optPBE-vdW gives Pd3CoFe2 (P2/m) a ΔH_f of -0.01 eV/atom. revTPSS gives Ba5Sb2OSe (P4/mmm) a computed bandgap energy of 0.63 eV. HSE06 hybrid DFT predicts that CaSbO3 (C2/m) has a V/N of 13.5 A^3/atom. DFT-LDA predicts that ordered Ba0.5Sr0.5Co2P4 (P4/mmm) (+3% biaxial strain parallel to (001)) has a V/N of 16.9 A^3/atom.